formula  space group  theory  result
Ca2HoUO6  R3  r2SCAN+U shifted to the HSE06 gap  n_⊥c (λ = 589 nm) 1.97; n (E ∥ c, λ = 589 nm) 1.95
SbP2O7  Pna21  r2SCAN shifted to the HSE06 gap  refractive index along the a axis at 589 nm 1.75; n_b(589 nm) 1.72; n (E ∥ c, λ = 589 nm) 1.75